beta-Ga2O3 (space group C2/m), F on O's site next to Mg on Ga's site, charge +1, spin 1/2, on the O site with 3 Ga at a mean 1.91 Å and the Ga site with 6 O at a mean 2.00 Å, about C1 symmetry, nucleus: F with 1 Ga at 1.90 Å and 1 Mg at 2.11 Å, part of the defect, 3.1 Å from the atom with the most spin by DD-PBE0 on HSE06 geometries -> isotropic ¹⁹F hyperfine coupling a -3.21 MHz, axial ¹⁹F hyperfine coupling b (A∥ = a + 2b) 1.60 MHz, net spin on the atom (in its Voronoi cell) -0.001 electrons
wurtzite GaN (space group P63mc), Mg on Ga's site next to interstitial F, charge -1, spin 1/2, about Cs symmetry, nucleus: F with 1 Mg at 1.85 Å, part of the defect, 2.18 Å from the atom with the most spin by DD-PBE0 on HSE06 geometries -> isotropic ¹⁹F hyperfine coupling a 261 MHz, axial ¹⁹F hyperfine coupling b (A∥ = a + 2b) 158 MHz, net spin on the atom (in its Voronoi cell) 0.079 electrons